Computed values

According to DD-PBE0 on HSE06 geometries, the iron-magnesium pair (Fe_Ga–Mg_Ga) in wurtzite gallium nitride (charge -1, spin 5/2, about Cs symmetry, nucleus: Ga with 4 N at 1.91 to 1.96 Å, 3.21 Å from the atom with the most spin, mean of 2 alike) (remark: the isotropic part lacks core polarization) has an isotropic ⁶⁹Ga hyperfine coupling a of 7.30 MHz and an axial ⁶⁹Ga hyperfine coupling b (A∥ = a + 2b) of 0.91 MHz. According to PBEsol on HSE06 geometries, the sulfur-zinc pair (S_O–Zn_Ga) in beta-gallium oxide (charge 0, spin 1/2, on the Ga site with 4 O at a mean 1.84 Å and the O site with 3 Ga at a mean 1.91 Å, about Cs symmetry, nucleus: Ga with 5 O at 1.94 to 2.12 Å and 1 S at 2.32 Å, 2.32 Å from the atom with the most spin, mean of 2 alike) (remark: this charge is never the stable one; the isotropic part lacks core polarization) has an isotropic ⁶⁹Ga hyperfine coupling a of -45.5 MHz and an axial ⁶⁹Ga hyperfine coupling b (A∥ = a + 2b) of -0.54 MHz. At the HSE06 hybrid DFT level, sodium on the gallium site (Na_Ga) in ZB gallium arsenide (charge -1, spin 1/2, about C3v symmetry, nucleus: Ga with 4 As at 2.45 to 2.46 Å, 4.2 Å from the atom with the most spin, mean of 3 alike) (remark: the isotropic part lacks core polarization) shows an isotropic ⁶⁹Ga hyperfine coupling a of -8.30 MHz and an axial ⁶⁹Ga hyperfine coupling b (A∥ = a + 2b) of -0.35 MHz. According to PBEsol on HSE06 geometries, the gallium-nitrogen pair (Ga_Sn–N_O) in rutile tin dioxide [P42/mnm, no. 136] (charge -1, spin 1/2, about C2v symmetry, nucleus: Ga with 5 O at 1.98 to 2.04 Å and 1 N at 2.03 Å, part of the defect, 2.03 Å from the atom with the most spin) (remark: the isotropic part lacks core polarization) has an isotropic ⁶⁹Ga hyperfine coupling a of -92.1 MHz and an axial ⁶⁹Ga hyperfine coupling b (A∥ = a + 2b) of -0.80 MHz. According to r²SCAN on HSE06 geometries, the vacancy-hydrogen pair (v_P–H_i) in zinc blende gallium phosphide [F-43m, no. 216] (charge -1, spin 1/2, about Cs symmetry, nucleus: Ga with 1 H at 2.29 Å and 3 P at 2.39 to 2.40 Å, with the most spin) (remark: the isotropic part lacks core polarization; in a test radical the isotropic part was over 25% off the all-electron value) has an isotropic ⁶⁹Ga hyperfine coupling a of 2301 MHz and an axial ⁶⁹Ga hyperfine coupling b (A∥ = a + 2b) of 73.8 MHz. According to HSE06 hybrid DFT, Ga on Si's site next to Ge on Si's site in α-quartz SiO2 [P3221] (charge 0, spin 1/2, about C1 symmetry, nucleus: Ga with 4 O at 1.75 to 2.01 Å, part of the defect, 2.01 Å from the atom with the most spin) (remark: HSE06, which gave the structure, may spread the hole too far; the isotropic part lacks core polarization) has an isotropic ⁶⁹Ga hyperfine coupling a of -41.2 MHz and an axial ⁶⁹Ga hyperfine coupling b (A∥ = a + 2b) of -1.28 MHz. At the r²SCAN on HSE06 geometries level, the gallium-silicon pair (Ga_Al–Si_Al) in theta-alumina (charge 0, spin 1/2, on the Al site with 4 O at a mean 1.77 Å and the Al site with 4 O at a mean 1.77 Å, about C1 symmetry, nucleus: Ga with 4 O at 1.84 to 1.95 Å, part of the defect, 2.56 Å from the atom with the most spin) (remark: this charge is never the stable one; the isotropic part lacks core polarization; in a test radical the isotropic part was over 25% off the all-electron value) shows an isotropic ⁶⁹Ga hyperfine coupling a of 1729 MHz and an axial ⁶⁹Ga hyperfine coupling b (A∥ = a + 2b) of 49.4 MHz. At the DD-PBE0 on HSE06 geometries level, the chlorine-gallium pair (Cl_O–Ga_Zr) in monoclinic zirconia (charge +1, spin 1/2, on the O site with 3 Zr at a mean 2.09 Å, about C1 symmetry, nucleus: Ga with 4 O at 1.89 to 2.07 Å and 1 Cl at 2.34 Å, part of the defect, 2.57 Å from the atom with the most spin) (remark: this charge is never the stable one; the isotropic part lacks core polarization) shows an isotropic ⁶⁹Ga hyperfine coupling a of -26.9 MHz and an axial ⁶⁹Ga hyperfine coupling b (A∥ = a + 2b) of 0.70 MHz.